Calculated properties

Calculations on Sc3Ni3Al (space group Cmcm) with r²SCAN yield a magnetic moment of 0.0 μB per atom.
With r2SCAN+U, we obtain for Mn4O(PO4)2 (space group P2_1/c) a magnetic moment of 0.0 μB per atom.
With r2SCAN+rVV10, we obtain for SnTaS2 (space group P63/mmc) a magnetic moment of 0.0 μB per atom.
Calculations on ZnMn2S4 (space group Fd-3m) with r²SCAN yield a magnetic moment of 1.1 μB per atom.
With r²SCAN, we obtain for Mn2VGe (space group Fm-3m) a magnetic moment of 1.2 μB per atom.
With LAK, we obtain for Sr5Ca3Si4 (space group Pm) a magnetic moment of 0.0 μB per atom.
Calculations on L10 TiRh with r²SCAN (remark: the magnetic order is undecided) yield a magnetic moment of 0.0 μB per atom.
With r²SCAN, we obtain for NaSr2 (space group P4/nmm) a magnetic moment of 0.0 μB per atom.
Calculations on LiGaGe-type lithium zinc antimonide with r²SCAN yield a magnetic moment of 0.0 μB per atom.
Calculations on FeCo4Ni7 (space group P-1) with r²SCAN yield a magnetic moment of 1.3 μB per atom.
With HSE06, we obtain for LiNiMnO4 (space group Imma) a magnetic moment of 0.6 μB per atom.
Calculations on Al4HfO8 (space group C2/m) with r²SCAN yield a magnetic moment of 0.0 μB per atom.
Calculations on MoMn2P12 (space group C2/c) with HSE06 yield a magnetic moment of 0.0 μB per atom.
Calculations on TiGe (space group Pnma) with PBEsol yield a magnetic moment of 0.0 μB per atom.
Calculations on Ti3Re2Ga (space group P4/mmm) with r²SCAN yield a magnetic moment of 0.0 μB per atom.
Calculations on BiSc6Se4 (space group Cmcm) with r²SCAN yield a magnetic moment of 0.0 μB per atom.
With r²SCAN, we obtain for Cu7Ag (space group Pmmm) a magnetic moment of 0.0 μB per atom.
With r²SCAN, we obtain for BaCoSi2 (space group Cmcm) a magnetic moment of 0.0 μB per atom.
With r2SCAN+D4, we obtain for C6ON4 (space group P2_1/c) a magnetic moment of 0.0 μB per atom.
With r²SCAN, we obtain for K3YSb2O6 (space group P-3m1) a magnetic moment of 0.0 μB per atom.
With r²SCAN, we obtain for HfTa2AlC2 (space group P6_3/mmc) a magnetic moment of 0.0 μB per atom.
Calculations on ordered GeSe0.8S0.2 (space group C2/m) with r2SCAN+rVV10 yield a magnetic moment of 0.0 μB per atom.
Calculations on trirutile-type nickel tantalate with HSE06 yield a magnetic moment of 0.0 μB per atom.
With r²SCAN, we obtain for Mn2FeAl (space group Imm2) a magnetic moment of 0.0 μB per atom.